FePd4ZnGa2 (space group P4/mmm, no. 123) by r²SCAN -> 3d orbital population per Fe atom (occupied states) 6.5, mean energy of the filled iron 3d states measured from the Fermi level -3.47 eV, 4d orbital population per Pd atom (occupied states) 9.4, mean energy of the filled palladium 4d states measured from the Fermi level -3.71 eV, 3d orbital population per Zn atom (occupied states) 10, mean energy of the filled zinc 3d states measured from the Fermi level -7.77 eV
K3CeU3Se8 (space group R-3m, no. 166) by r2SCAN+rVV10 -> 3p orbital population per K atom (occupied states) 6.0, mean energy of the filled potassium 3p states measured from the Fermi level -14.79 eV, 5d orbital population per Ce atom (occupied states) 1.8, 4f orbital population per Ce atom (occupied states) 1.2, mean energy of the filled cerium 4f states measured from the Fermi level -0.43 eV, 6d orbital population per U atom (occupied states) 2.1
ordered Sr0.2Ca0.8Se (space group C2/m, no. 12) by r2SCAN+rVV10 -> 4p orbital population per Se atom (occupied states) 5.4, occupied Se 4p band center relative to the valence band maximum -1.47 eV
SrCo5P3 (space group Cmcm, no. 63) by r²SCAN -> 3d orbital population per Co atom (occupied states) 8.0, mean energy of the filled cobalt 3d states measured from the Fermi level -2.21 eV, 3p orbital population per P atom (occupied states) 3.9, mean energy of the filled phosphorus 3p states measured from the Fermi level -5.05 eV
LaAuSn (space group P6_3/mmc, no. 194) by r²SCAN -> 5d orbital population per La atom (occupied states) 2.0, mean energy of the filled lanthanum 5d states measured from the Fermi level -2.67 eV, 4f orbital population per La atom (occupied states) 0.2, mean energy of the filled lanthanum 4f states measured from the Fermi level -1.83 eV, 5d orbital population per Au atom (occupied states) 9.6, mean energy of the filled gold 5d states measured from the Fermi level -5.15 eV
Hf4PdAl (space group I422) by r²SCAN -> 5d orbital population per Hf atom (occupied states) 3.0, mean energy of the filled hafnium 5d states measured from the Fermi level -1.55 eV, 4d orbital population per Pd atom (occupied states) 9.1, mean energy of the filled palladium 4d states measured from the Fermi level -4.25 eV, 3p orbital population per Al atom (occupied states) 2.5, mean energy of the filled aluminum 3p states measured from the Fermi level -2.60 eV
Mg5Pd4Cu (space group P4/mmm, no. 123) by r²SCAN -> 4d orbital population per Pd atom (occupied states) 9.7, mean energy of the filled palladium 4d states measured from the Fermi level -3.26 eV, 3d orbital population per Cu atom (occupied states) 9.9, mean energy of the filled copper 3d states measured from the Fermi level -3.06 eV
SrZn2Sn2 (space group P2_1/m, no. 11) by r²SCAN -> 3d orbital population per Zn atom (occupied states) 10, mean energy of the filled zinc 3d states measured from the Fermi level -7.89 eV, 5s orbital population per Sn atom (occupied states) 1.7, mean energy of the filled tin 5s states measured from the Fermi level -7.64 eV, 5p orbital population per Sn atom (occupied states) 3.7, mean energy of the filled tin 5p states measured from the Fermi level -2.88 eV
K2RuBr6 (space group C2/m, no. 12) by r2SCAN+rVV10 -> 3p orbital population per K atom (occupied states) 6.0, occupied K 3p band center relative to the valence band maximum -12.85 eV, 4d orbital population per Ru atom (occupied states) 6.5, occupied Ru 4d band center relative to the valence band maximum -3.15 eV, 4p orbital population per Br atom (occupied states) 5.4, occupied Br 4p band center relative to the valence band maximum -2.29 eV
LaY2Ir2PtZn3 (space group Amm2, no. 38) by r²SCAN -> 5d orbital population per Ir atom (occupied states) 8.3, mean energy of the filled iridium 5d states measured from the Fermi level -2.44 eV, 5d orbital population per Pt atom (occupied states) 9.2, mean energy of the filled platinum 5d states measured from the Fermi level -3.41 eV, 3d orbital population per Zn atom (occupied states) 10, mean energy of the filled zinc 3d states measured from the Fermi level -7.26 eV
Ca2AgAu4Si3 (space group P-4m2, no. 115) by r²SCAN -> 4d orbital population per Ag atom (occupied states) 9.8, mean energy of the filled silver 4d states measured from the Fermi level -4.93 eV, 5d orbital population per Au atom (occupied states) 9.6, mean energy of the filled gold 5d states measured from the Fermi level -5.44 eV, 3p orbital population per Si atom (occupied states) 3.4, mean energy of the filled silicon 3p states measured from the Fermi level -3.46 eV
Hf5S8 (space group C2/m, no. 12) by r²SCAN -> 5d orbital population per Hf atom (occupied states) 2.8, 3p orbital population per S atom (occupied states) 4.6, mean energy of the filled sulfur 3p states measured from the Fermi level -4.65 eV
Hf6ZrAl (space group Amm2) by r²SCAN -> 5d orbital population per Hf atom (occupied states) 3.0, mean energy of the filled hafnium 5d states measured from the Fermi level -1.56 eV, 4d orbital population per Zr atom (occupied states) 3.2, mean energy of the filled zirconium 4d states measured from the Fermi level -1.51 eV, 3p orbital population per Al atom (occupied states) 2.5, mean energy of the filled aluminum 3p states measured from the Fermi level -2.38 eV
CrSbF10 (space group P2_1/c, no. 14) by r2SCAN+U+rVV10 -> 2p orbital population per F atom (occupied states) 5.5, occupied F 2p band center relative to the valence band maximum -2.65 eV
C18H14N2O4S (space group P-1, no. 2) by r2SCAN+rVV10 -> 2p orbital population per C atom (occupied states) 2.7, occupied C 2p band center relative to the valence band maximum -4.88 eV, 1s orbital population per H atom (occupied states) 0.7, occupied H 1s band center relative to the valence band maximum -5.96 eV, 2p orbital population per O atom (occupied states) 4.7, occupied O 2p band center relative to the valence band maximum -3.49 eV
Hf2ZrN4 (space group Cmcm, no. 63) by r²SCAN -> 5d orbital population per Hf atom (occupied states) 2.0, occupied Hf 5d band center relative to the valence band maximum -3.59 eV, 4d orbital population per Zr atom (occupied states) 2.0, occupied Zr 4d band center relative to the valence band maximum -3.37 eV, 2p orbital population per N atom (occupied states) 4.2, occupied N 2p band center relative to the valence band maximum -2.94 eV